DFT results

Ni2BiS [Pmma, no. 51], two-dimensional crystal, 1 layer; r2SCAN+rVV10; average nearest-neighbor distance: 2.282 Å; vertical distance between the top and bottom atoms: 3.555 Å; a-axis lattice constant: 3.914 Å; b lattice parameter: 5.386 Å
HgI2 [I41/amd], sheet, 2 layers; LDA; average electron effective mass: 0.32 m₀
AsNbO4 [P-1, no. 2], two-dimensional crystal, 2 layers; HSE06+D3; cleavage energy: 0.19 J m-2
AgCd3PS6 [Cc, no. 9], neutral silver-on-phosphorus antisite defect, 44-atom cell, from the pure elements; PET-OMat-S (machine-learned potential); formation energy: 3.09 eV
hexagonal Y2O3(10-11) slab [P-3m1, no. 164], 22.1 Å film; r2SCAN+D3(BJ); surface energy γ: 2.32 J m-2; vs expt.: Y2O3 (cubic, Ia-3): mean surface energy = 1.66 J/m² (surface enthalpy)
Au2Zn2In [P4/mbm, no. 127], neutral gold-on-indium antisite defect, 30-atom cell; r2SCAN+D3(BJ); density of states within about 0.4 eV of the Fermi energy: 0.278 states/eV per atom
Nb2Rh5Pt5 [C2/m, no. 12]; PET-MAD-S 1.6 (machine-learned potential); V/N: 14.9 Å³ per atom
A15 Cr, palladium at a substitutional site (12-fold site), 1 in 32; PBEsol; substitution energy E_sub: 0.43 eV
Sc4BiSb2 [I-42d]; r2SCAN; density of states within about 0.4 eV of the Fermi energy: 0.960 states/eV per atom
Ni2P2O7 [C2/m], (110) surface, 9.9 Å film; r2SCAN+rVV10 (remark: not the ground state); magnetic moment per atom: 0.36 Bohr magnetons per atom
ZrTi5N6 [P4/mmm, no. 123], neutral nitrogen monovacancy (site 2 of 4), 48-atom cell; r2SCAN; average nearest-neighbor outward relaxation at the defect site: 0.084 Å; max. displacement of host atoms: 0.097 Å
FrRbSb3 [Fmmm], P substituting for Sb (site 1 of 2), 1 in 18; HSE06; calculated maximum gap around the Fermi energy: 0.537 eV; calculated HOMO-LUMO energy gap ΔEHL: 0.537 eV
RbPt2S3 [R-3m, no. 166]; HSE06; calculated maximum gap around the Fermi energy: 2.181 eV; calculated HOMO-LUMO energy gap ΔEHL: 2.181 eV
MnFe3Co2(100) slab [Cmmm, no. 65], 7.9 Å film; vdW-DF-cx; workfunction: 4.55 eV
HfV6Ge6 [P6/mmm], Mo substituting for V, 1 in 18; HSE06; calculated HOMO-LUMO energy gap ΔEHL: 0.000 eV
AgPbI3 [Cmc2_1, no. 36], two-dimensional crystal, 1 layer; r2SCAN+D3(BJ) (remark: doubtful: the result may have an error that comes from the set-up or the analysis); mh* (harmonic average over directions): 1.030 m₀
Nb2CoAl3(10-10) slab [P6_3/mmc, no. 194], 13.3 Å film; r2SCAN; average nearest-neighbor distance: 2.561 Å; extent of the slab's atomic coordinates along the surface normal: 11.94 Å; shortest interatomic distance d_min: 2.412 Å
Ta5Mo4Pt(101) slab [P4/mmm, no. 123], 12.6 Å film; r2SCAN; surface energy γ: 3.17 J m-2
MgZn3Ga2 [Immm]; HSE12; density of states within about 0.4 eV of the Fermi energy: 0.214 states/eV per atom
BaZnIn4 [P2_1/m, no. 11]; vdW-DF-cx; density of states within about 0.4 eV of the Fermi energy: 0.391 states/eV per atom
MoNi2Al [P4/mmm]; PBEsol; V/N: 12.2 Å³ per atom
orthorhombic PtSi, tungsten replacing platinum, 1 in 16; r2SCAN; density of states within about 0.4 eV of the Fermi energy: 0.233 states/eV per atom
CaCd2(10-10) slab [P6_3/mmc, no. 194], 5.1 Å film; PBEsol; workfunction: 3.11 eV
Ni3Co2Pt [Pm]; BEEF-vdW; magnetic moment per atom: 0.95 Bohr magnetons per atom